{"compound": "Sc3RhSi3", "space_group": "Pnma", "method": "r²SCAN", "bulk modulus [GPa]": 126}
{"compound": "Cs4Fe2O5", "space_group": "C2/c", "method": "r2SCAN+U", "n-type DOS effective mass [m₀]": 1.3, "N_C (300 K) [per cm³]": 3.6e+19, "gap to the next-higher conduction band in the same spin channel [eV]": 0.13, "hole mass [m₀]": 15, "hole DOS effective mass [m₀]": 12, "hole effective density of states (Nv) at 300 K [per cm³]": 9.9e+20}
{"compound": "LaNiGa2Al4", "space_group": "P4/mmm", "method": "r²SCAN", "remark": "metallic, and in good metals electrons carry most of the heat", "Pugh's ratio B/G": 1.38, "longitudinal sound velocity [km s⁻¹]": 6.07, "transverse speed of sound [km s⁻¹]": 3.69, "average sound velocity [km s⁻¹]": 4.07, "T_D [K]": 463, "κ_ph,min [W/m·K]": 1.1}
{"compound": "AgAu12In6", "space_group": "P-1", "method": "r²SCAN", "n(In 5p) per atom summed over filled states": 2.1, "DOS-weighted average of E − E_F over occupied In 5p states [eV]": -4.07}